Computed values

MgNi4In (space group F-43m) (element: H) was studied in GGA-PBE, where its avg. E_bind of interstitial H equals 0.09 eV/atom, its volume increase of the H-filled structure relative to the unfilled host equals 6.6 %, its moles of H atoms taken up per mole of host formula units equals 1, its E_hull of the H-filled phase (that phase excluded from the hull) equals 14 meV per atom and its hydrogen-induced volume expansion per H atom equals 5.3 Å3.

Within r2SCAN meta-GGA, U3Rh2AuZn3 (space group P-62m) (element: H) is found to have an avg. E_bind of interstitial H of 0.08 eV/atom, a volume increase of the H-filled structure relative to the unfilled host of 5.5 %, a moles of H atoms taken up per mole of host formula units of 2, an E_hull of the H-filled phase (that phase excluded from the hull) of 87 meV per atom and a hydrogen-induced volume expansion per H atom of 4.9 Å3.